Calculated properties

Q: What does RPBE give for the (11-20) surface of TiMoC (P3m1) (6.0 Å film)?
A: The WF is 2.89 eV.

Task: estimate the r²SCAN+rVV10 result for a (110)-oriented surface of NbTa2C2Si (I4mm) (8.7-Å-thick slab).
Answer: WF 4.38 eV

Task: estimate the DFT (r2SCAN) result for a (110) surface slab of europium monoxide (EuO) (around 9 angstroms thick, outermost europium swapped out for yttrium).
Answer: WF 3.44 eV

Task: estimate the PBE+D3(BJ) result for an isolated sheet of cobalt(II) selenide (CoSe) (P4/nmm) (3-layer slab).
Answer: WF 4.25 eV